Formula  Case  Method  Remark  Si-29 contact hyperfine constant [MHz]  ²⁹Si anisotropic hyperfine parameter b (with A∥ = a + 2b) [MHz]
4H-SiC  N at an interstitial site, 4H polytype, charge +2, spin 1/2, about Cs symmetry, nucleus: Si with 4 C at 1.84 to 1.90 Å, 2.65 Å from the atom with the most spin  r2SCAN on HSE06 geometries  the isotropic part lacks core polarization  -52.3  -13.7
c-Si  Rh at an interstitial site, charge 0, spin 1/2, about C2v symmetry, nucleus: Si with 4 Si at 2.34 to 2.39 Å and 1 Rh at 2.50 Å, 2.5 Å from the atom with the most spin, mean of 2 alike  PBEsol on HSE06 geometries  not a gapped ground state in this method; sensitive to the k-mesh; the isotropic part lacks core polarization  -5.67  -5.61
low quartz (SiO2)  C–C defect pair (C_O–C_O), charge +1, spin 1/2, about C1 symmetry, nucleus: Si with 3 O at 1.60 to 1.61 Å and 1 C at 1.87 Å, 1.87 Å from the atom with the most spin  r2SCAN on HSE06 geometries  this charge is never the stable one; the isotropic part lacks core polarization  -35.2  -4.90